Task: estimate the HSE06+D3 result for Ga₂TeS (Pmma).
Answer: calculated band-gap energy 1.28 eV

Task: estimate the r²SCAN result for Tc₄V₃Ti₂ (P3̄m1).
Answer: calculated band-gap energy 0.00 eV

Q: What does HSE06 give for AlMg₂Sr₂LiN₄ (P2₁/m)?
A: The calculated band-gap energy is 3.23 eV.

Task: estimate the HSE06 result for Co₂MoZrSi₂ (Pmn2₁).
Answer: calculated band-gap energy 0.00 eV